According to DFT-PBEsol, Al3PAs2 [I-4m2] has a shear sound speed (polycrystalline) of 3.565 km s⁻¹ and a θD^el of 421.4 K.
According to PET-OMAD-S (machine-learned potential), the Pd-Cu-Zn compound PdCuZn [I4mm] (on the lattice of PdAuZn) has a lowest zone-centre optic mode frequency (negative when imaginary) of 118.6 cm^-1.
According to DFT-PBEsol, the barium vanadium nitride BaVN₂ [P4/nmm] (remark: without LO-TO splitting) has an ω_max(Γ) of 756 cm^-1.
At the LDA (VWN) level, the rubidium silver selenide RbAg₃Se₂ [P3̄m1] shows a me* of 0.34 m_e.